{"compound": "cubic boron arsenide", "system": "C substitutional on As (C_As), charge -1", "method": "r²SCAN", "remark": "such values missed their lab check, which had only other elements", "initial-state chemical shift of the B 1s binding energy with respect to the defect-free host, averaged over 4 atoms located 1.7 Å from the center of the defect [eV]": -0.18, "initial-state ΔBE(B 1s) vs. defect-free crystal (single atom at r = 4.0 Å from defect center) [eV]": -0.44}
{"compound": "boron nitride", "space_group": "F-43m", "system": "C substitutional on N (C_N), charge -1", "method": "r²SCAN", "remark": "such values missed their lab check, which had only other elements", "initial-state chemical shift of the B 1s binding energy with respect to the defect-free host, averaged over 4 atoms located 1.6 Å from the center of the defect [eV]": -1.90}